{"formula": "silver antimony sulfide (AgSbS2)", "sg": "Pnma", "xc": "DFT (r2SCAN)", "reciprocal of the direction-averaged inverse hole effective mass [mₑ]": 1.443}
{"formula": "BaSrAl4O4Se4", "sg": "C222", "xc": "DFT (r2SCAN)", "remark": "doubtful", "reciprocal of the direction-averaged inverse hole effective mass [mₑ]": 0.974}
{"formula": "GeCO4", "sg": "I-4", "xc": "optB88-vdW", "remark": "doubtful", "reciprocal of the direction-averaged inverse hole effective mass [mₑ]": 3.026}
{"formula": "C18H24N2O4", "sg": "P-1", "case": "at 2 GPa", "xc": "r2SCAN+D3(BJ)", "remark": "doubtful", "reciprocal of the direction-averaged inverse hole effective mass [mₑ]": 1.353}
{"formula": "YScGaN3", "sg": "Imm2", "case": "at 7.5 GPa", "xc": "DFT (r2SCAN)", "reciprocal of the direction-averaged inverse hole effective mass [mₑ]": 0.502}
{"formula": "Cs2KCoC6N6", "sg": "Fm-3m", "xc": "WC", "remark": "doubtful", "reciprocal of the direction-averaged inverse hole effective mass [mₑ]": 7.377}
{"formula": "GaAlP2", "sg": "P3m1", "xc": "TM", "reciprocal of the direction-averaged inverse hole effective mass [mₑ]": 0.351}
{"formula": "Cs2ScI5", "sg": "P4/mmm", "xc": "DFT (PBEsol)", "remark": "doubtful", "reciprocal of the direction-averaged inverse hole effective mass [mₑ]": 0.787}
{"formula": "bismuth oxyfluoride (BiOF)", "sg": "R-3m", "case": "+3% shear strain between [1-100] and [0001]", "xc": "HSE06+D3", "remark": "doubtful", "reciprocal of the direction-averaged inverse hole effective mass [mₑ]": 1.633}
{"formula": "Ba2GeSe2S2", "sg": "P21/m", "xc": "GLLB-SC", "remark": "doubtful", "reciprocal of the direction-averaged inverse hole effective mass [mₑ]": 0.510}
{"formula": "Pt2PN3", "sg": "P21", "xc": "DFT (PBEsol)", "remark": "doubtful: the gap is so narrow that the bands may be inverted", "reciprocal of the direction-averaged inverse hole effective mass [mₑ]": 0.290}
{"formula": "As2SSe2", "sg": "R-3m", "xc": "vdW-DF-C09", "remark": "doubtful", "reciprocal of the direction-averaged inverse hole effective mass [mₑ]": 0.349}
{"formula": "CdClI", "sg": "C2/m", "xc": "vdW-DF2", "remark": "doubtful", "reciprocal of the direction-averaged inverse hole effective mass [mₑ]": 1.009}
{"formula": "KTaO3", "sg": "Pnma", "case": "at 3 GPa", "xc": "SG4", "reciprocal of the direction-averaged inverse hole effective mass [mₑ]": 1.799}
{"formula": "AgGaP2Se6", "sg": "P-31c", "case": "+1% biaxial strain in the (0001) plane", "xc": "rev-vdW-DF2", "remark": "doubtful: the gap is so narrow that the bands may be inverted", "reciprocal of the direction-averaged inverse hole effective mass [mₑ]": 1.041}
{"formula": "Sc2SSe2", "sg": "R3m", "xc": "vdW-DF2", "reciprocal of the direction-averaged inverse hole effective mass [mₑ]": 0.514, "arithmetic mean of the Voigt and Reuss shear moduli [GPa]": 16.47, "E_VRH [GPa]": 42.18, "elastic modulus C11 [GPa]": 95.28, "elastic modulus C12 [GPa]": 26.87}